## Ti<sub>7</sub>Bi (I4/mmm)
PBEsol results
formation energy per atom: -0.06 eV/atom

## Zn<sub>2</sub>LiGaSe<sub>4</sub> (Amm2)
PBEsol results
formation energy per atom: -0.72 eV/atom

## In3Ga4BAs8 (P3m1)
r2SCAN results
formation energy per atom: -0.24 eV/atom

## Zn<sub>3</sub>InGaSe<sub>6</sub> (R3)
SevenNet-0 (machine-learned potential) results
formation energy per atom: -0.64 eV/atom

## Ga<sub>2</sub>Al<sub>3</sub>NP<sub>4</sub> (R3m)
LDA results
remark: doubtful: it includes the strain energy of another functional's geometry
formation energy per atom: -0.58 eV/atom

## Ga<sub>7</sub>N<sub>3</sub>P<sub>3</sub>As (Imm2)
r2SCAN results
formation energy per atom: -0.35 eV/atom

## SrAg<sub>2</sub>Ga<sub>3</sub> (P6/mmm)
TPSS results
remark: doubtful: it includes the strain energy of another functional's geometry
formation energy per atom: -0.30 eV/atom

## PbSnCdSe<sub>3</sub> (I4mm)
WC results
formation energy per atom: -0.52 eV/atom

## Sc<sub>3</sub>Ni<sub>2</sub>Cu (P-3m1)
MACE-MPA-0 (machine-learned potential) results
formation energy per atom: -0.43 eV/atom

## MnNiSb2 (P-3m1)
SCAN results
remark: not the ground state; doubtful: it includes the strain energy of another functional's geometry
formation energy per atom: -0.21 eV/atom

## AgRh<sub>7</sub> (R-3m)
SevenNet-l3i5 (machine-learned potential) results
formation energy per atom: 0.04 eV/atom

## Mg3ZnS2Se2 (P3m1)
MACE-MPA-0 (machine-learned potential) results
formation energy per atom: -1.16 eV/atom

## HfTaSi (P-62m)
r2SCAN results
formation energy per atom: -0.64 eV/atom

## WFe<sub>2</sub>Ni<sub>5</sub> (I4/mmm)
rev-vdW-DF2 results
remark: doubtful: it includes the strain energy of another functional's geometry
formation energy per atom: 0.02 eV/atom

## Mg<sub>2</sub>Al (P2<sub>1</sub>/m)
LDA results
remark: doubtful: it includes the strain energy of another functional's geometry
formation energy per atom: 0.03 eV/atom

## SbSe2 (C2/m), started as C2
PET-MAD-S 1.6 (machine-learned potential) results
remark: doubtful: it includes the strain energy of another functional's geometry
formation energy per atom: -0.22 eV/atom